Calculated properties

With r²SCAN, we obtain for chlorine at the Σ5 (310)[001] symmetric tilt grain boundary in fcc copper (one segregated atom for every 0.81 nm² of boundary) (remark: not checked against measurements) a segregation energy to the free surface, referenced to a substitutional solute in bulk Cu, without solute migration to another surface site after cleavage (negative favours segregation) of -3.91 eV. With r²SCAN, we obtain for Au at the coincidence interface of Cu(111) with β-Si3N4(0001) (one solute atom per 0.50 nm², matched at 9:1 surface cells, rotated by 0°, Si3N4 strained by -0.3% and -0.3%) (remark: not checked against measurements; an idealized interface, with no sites tried inside the Si3N4; may not be fully relaxed; the conductor would break within itself first; the fracture surfaces are metastable) a solute free-surface segregation energy, Cu fracture surface vs bulk Cu substitutional site (negative if favourable) of -0.79 eV.